* SiO2 glass of ordinary density modelled by the bond-switching method, reaction Si-O + HF → Si-F + H-O of one molecule with one Si-O bond, for one representative 1.63 Å Si–O bond, attacked Si coordinated by 4 O, leaving O by 2 Si, Si–O–Si angle 130°: r²SCAN+rVV10 (remark: this method missed its lab check on reaction energies; the glass is a bond-switching model) ΔG_r (T = 25 °C, p_i = 1 bar for every gas) 0.38 eV, ΔG_r (T = 400 °C, p_i = 1 bar for every gas) 0.95 eV, ΔG_r (T = 900 °C, p_i = 1 bar for every gas) 1.69 eV
* borophosphosilicate glass with a 3:2:14 molar ratio of boron to phosphorus to silicon (model composition Si28B6P4O75), reaction Si-O + NH3 → Si-NH2 + H-O of one molecule with one Si-O bond, cleavage of one 1.63 Å bond chosen for a low-lying transition state, between an attacked Si bonded to 4 O and a leaving O bonded to 1 P and 1 Si with a bond angle of 151°: r²SCAN+rVV10 (remark: this method missed its lab check on reaction energies; the glass is a bond-switching model) ΔG_r (T = 25 °C, p_i = 1 bar for every gas) 0.46 eV, ΔG_r (T = 400 °C, p_i = 1 bar for every gas) 1.09 eV, ΔG_r (T = 900 °C, p_i = 1 bar for every gas) 1.88 eV
* phosphosilicate glass with one P to eight Si (modelled as Si32P4O74), reaction P=O + NH3 → P(NH2)-OH of one molecule with one P=O bond, at one 1.46 Å bond picked as typical, with the attacked P bonded to O at 1.46, O at 1.55, O at 1.57 and O at 1.57 Å, and the double bond's O to 1 P: r²SCAN+rVV10 (remark: this method missed its lab check on reaction energies; the glass is a bond-switching model) ΔG_r (T = 25 °C, p_i = 1 bar for every gas) 1.09 eV, ΔG_r (T = 400 °C, p_i = 1 bar for every gas) 1.73 eV, ΔG_r (T = 900 °C, p_i = 1 bar for every gas) 2.54 eV
* amorphous Zr2Al2O7, reaction Al-O + H2O → Al-OH + H-O of one molecule with one Al-O bond, at one 1.75 Å bond picked for a low transition state, with the attacked Al bonded to 4 O, and the leaving O to 2 Al and 1 Zr at angles of 108° and 112° to the bond: r²SCAN+rVV10 (remark: this method missed its lab check on reaction energies; a learned potential made the glass; other bonds change too; the search is unsure in glasses with a metal; the molecule falls apart with no barrier; the attacked bond doesn't fully break) ΔG_r (T = 25 °C, p_i = 1 bar for every gas) 0.11 eV, ΔG_r (T = 400 °C, p_i = 1 bar for every gas) 0.76 eV, ΔG_r (T = 900 °C, p_i = 1 bar for every gas) 1.61 eV
* hybrid organosilica glass (SiCOH) with CH2 substituted for one in four bridging oxygens (simulation cell Si32C16O48H32), reaction Si-O + HCl → Si-Cl + H-O of one molecule with one Si-O bond, attack on Si bonded to 3 O and 1 C, cleaving one typical 1.63 Å bond to O that bridges 2 Si at 140°: r²SCAN+rVV10 (remark: this method missed its lab check on reaction energies; the glass is a bond-switching model; the attacked bond doesn't fully break) ΔG_r (T = 25 °C, p_i = 1 bar for every gas) 1.59 eV, ΔG_r (T = 400 °C, p_i = 1 bar for every gas) 2.16 eV, ΔG_r (T = 900 °C, p_i = 1 bar for every gas) 2.89 eV
* Si36N22C28H54 model of a-SiCN:H at 39 at% H, reaction Si-C + H2O → Si-OH + H-C of one molecule with one Si-C bond, one bond of length 1.89 Å, chosen for low product energy, between the attacked Si (bound to 1 H, 1 N and 2 C) and the departing C (bound to 1 H and 3 Si, at 90°, 110° and 146° to the bond): r²SCAN+rVV10 (remark: this method missed its lab check on reaction energies; the glass is a bond-switching model) ΔG_r (T = 25 °C, p_i = 1 bar for every gas) -1.64 eV, ΔG_r (T = 400 °C, p_i = 1 bar for every gas) -1.05 eV, ΔG_r (T = 900 °C, p_i = 1 bar for every gas) -0.32 eV
* a-InGaZnO4, reaction Ga-O + H2 → Ga-H + H-O of one molecule with one Ga-O bond, one reaction site chosen for a low transition state: 1.89 Å bond, attacked Ga 5-fold coordinated by O, leaving O linked to 2 Ga and 1 Zn, making angles of 96° and 149° with the bond: r²SCAN+rVV10 (remark: this method missed its lab check on reaction energies; a learned potential made the glass; other bonds change too; the search is unsure in glasses with a metal; reducing the cations instead may be far more favourable; the attacked bond doesn't fully break) ΔG_r (T = 25 °C, p_i = 1 bar for every gas) 0.46 eV, ΔG_r (T = 400 °C, p_i = 1 bar for every gas) 0.97 eV, ΔG_r (T = 900 °C, p_i = 1 bar for every gas) 1.65 eV
* hydrogenated amorphous silicon carbonitride (SiCN:H) with 21% H (modelled as Si46N32C26H28), reaction Si-N + NH3 → Si-NH2 + H-N of one molecule with one Si-N bond, at one 1.73 Å bond picked as typical, with the attacked Si bonded to 1 H, 2 N and 1 C, and the leaving N to 3 Si at angles of 123° and 126° to the bond: r²SCAN+rVV10 (remark: this method missed its lab check on reaction energies; the glass is a bond-switching model; other bonds change too; this glass's gap and easiest reactions may be those of defects; the attacked bond doesn't fully break) ΔG_r (T = 25 °C, p_i = 1 bar for every gas) 2.32 eV, ΔG_r (T = 400 °C, p_i = 1 bar for every gas) 3.01 eV, ΔG_r (T = 900 °C, p_i = 1 bar for every gas) 3.91 eV